Computed values

formula, symmetry, system, theory, remark, result
alpha-quartz SiO2, P3221, "complex of an arsenic atom occupying a silicon lattice site and a native oxygen interstitial, charge state +1", DFT (r2SCAN), -, Bader charge of O (one atom 0.9 Å from the defect's centre) -0.56 e; Bader charge of O (one atom 1.8 Å from the defect's centre) -0.79 e; Bader charge of O (one atom 2.0 Å from the defect's centre) -1.32 e; Bader charge of O (one atom 2.1 Å from the defect's centre) -1.31 e; Bader charge of O (one atom 2.2 Å from the defect's centre) -1.30 e; Bader charge of Si (one atom 3.0 Å from the defect's centre) 3.21 e
amorphous HfO2 surface at a coverage of 6.7 OH per nm², -, "O atom (bonded to C and Al, and to Hf of the surface) of intact adsorbed AlMe2(OiPr), coverage = 0.84/nm2", r2SCAN on r2SCAN+rVV10 geometries, "one small patch, and a learned potential made the glass", "Bader charge of O (ground state) -1.37 e; Bader charge of O (with the core hole, counting its charge) -0.80 e; adsorbate's gain of Bader electrons with the core hole (which overstates the charge transfer) 0.17"
hydroxylated α-Al2O3(0001) surface with 15.3 bridging OH groups per nm², -, "surface O atom (bonded to Al, and to Mo of the adsorbate; 0.5 Å above the adsorbate-free surface's top heavy atom) beside the adsorbed product of the step O-MoCl4* + H2O → O-MoCl3(OH)* + HCl (earlier: MoCl5 binds at O-H and loses Cl as HCl), coverage = 0.73/nm2", r2SCAN on r2SCAN+rVV10 geometries, the product may have lower forms, "Bader charge of O (ground state) -1.03 e; Bader charge of O (with the core hole, counting its charge) -0.68 e"